Calculated properties

crystal & symmetry & method & remark & result \\
\hline
RhCu2 & P-3m1 & DFT (r2SCAN) & - & mean Bader charge (Rh) -0.20 e; mean Bader charge (Cu) 0.10 e \\
CaLa2SnO & P4/mmm, tetragonal & r²SCAN+rVV10 & - & net spin moment (with spin-orbit coupling) 0.50 μB per formula unit \\
Heusler Ru2NbGa & Fm-3m & DFT (r2SCAN) & - & electrons per atom (filled shells, Ga 4p) 2.2; band centre from the Fermi level (filled shells, Ga 4p) -4.10 eV \\
WO2F & C2/c, monoclinic & r²SCAN+U & - & field gradient Vzz (W) 55.8 ×10²¹ V/m²; field gradient's asymmetry (W) 0.67; field gradient Vzz (O) -2.91 ×10²¹ V/m²; field gradient's asymmetry (O) 0.46; quadrupole coupling size (O) 1.80 MHz; highest NQR line (O) 0.521 MHz \\
Y3Rh2Cu & P4/mmm, tetragonal & DFT (r2SCAN) & - & shear modulus 32.9 GPa; Young's modulus 88.9 GPa; Poisson ratio 0.35; density 7.32 g/cm³; hydrostatic bulk modulus 98.3 GPa; universal anisotropy index 0.21 \\
Y7Ni5In6Ge3 & P-6 & DFT (r2SCAN) & metallic, and in good metals electrons carry most of the heat & bulk over shear modulus 1.84; longitudinal sound speed 4.66 km/s; transverse sound speed 2.62 km/s; mean sound speed 2.91 km/s; Debye temperature 316 K; minimum lattice thermal conductivity 0.73 W/(m K) \\
Ho2O2(SO4) & C2/c & GW (G₀W₀@r²SCAN) & 4f levels left out & calculated least direct gap 8.31 eV; quasiparticle weight at valence top 0.79; quasiparticle weight at conduction bottom 0.85 \\
ScCu4ZnAl2 & R-3m, rhombohedral & DFT (r2SCAN) & - & absorption of a small sphere in water (400 to 700 nm) 18 μm²/μm³; absorption of a small sphere in water (700 to 1350 nm) 5.7 μm²/μm³ \\
HfNb2Co9 & R-3m & DFT (r2SCAN) & - & states at the Fermi level per eV per atom of its element (Hf 5d) 0.68; states at the Fermi level per eV per atom of its element (Nb 4d) 1.00; states at the Fermi level per eV per atom of its element (Co 3d) 1.04 \\
Pd2PtGa2 & Cmc2_1, orthorhombic & DFT (r2SCAN) & - & colour CIELAB (L*) 77; colour CIELAB (a*) 2; colour CIELAB (b*) 0.00; colour CIELAB (C*) 2 \\
V4WRu3 & Pmmm, orthorhombic & DFT (r2SCAN) & - & states at the Fermi level 0.92 per eV per atom \\
Ni2RhInB & P4/mmm, tetragonal & DFT (r2SCAN) & - & unscreened plasma energy of free electrons 4.11 eV; least unscreened plasma energy over polarisations 3.70 eV; lowest plasmon 15.13 eV; plasmonic quality −ε1/ε2 at 633 nm 0.06; sunlight absorbed by an opaque piece 46 %; daylight through a 10 nm film 31 % \\